{"formula": "Cu4In", "sg": "Imma", "xc": "r2SCAN meta-GGA", "volume [Å³ per atom]": 13}
{"formula": "α-PbO2-type SnO2", "sg": "Pbcn", "case": "(110) surface, 7.3 Å film", "xc": "GGA-PBEsol", "surface formation energy [J/m²]": 1.3}
{"formula": "BiRh4Sn3Sr2", "sg": "P-4m2", "case": "neutral Sn antisite on the Rh site (site 2 of 3), 30-atom cell, from the pure elements", "xc": "GGA-PBEsol", "ΔEf [eV]": 1.1}
{"formula": "Ag5CaLa4", "sg": "P4/mmm", "xc": "PET-MAD-S 1.6 (machine-learned potential)", "isotropic shear modulus μ (Hill approximation) [GPa]": 10.35, "Hill-averaged Young's modulus [GPa]": 28.93, "elastic stiffness c11 [GPa]": 52.00, "elastic stiffness c12 [GPa]": 44.39, "elastic stiffness c13 [GPa]": 43.00, "elastic stiffness c33 [GPa]": 60.45}